DFT results

* Ga₂S₃ analogue of monolayer α-In₂Se₃, at -4% biaxial strain, uniform polarization reversal at fixed lattice, starting with the fourfold metal below and sixfold above, s is the path length over all atoms: r2SCAN+rVV10 (remark: not checked against measurements) electric potential of the vacuum above relative to the vacuum below at s = 2.17 Å 0.00 V
* In₂S₃ analogue of monolayer α-In₂Se₃, at +2% biaxial strain, uniform polarization reversal at fixed lattice, starting with the fourfold metal below and sixfold above, s is the path length over all atoms: r2SCAN+rVV10 (remark: not checked against measurements) electric potential of the vacuum above relative to the vacuum below at s = 2.17 Å -0.42 V, electric potential of the vacuum above relative to the vacuum below at s = 2.47 Å 0.00 V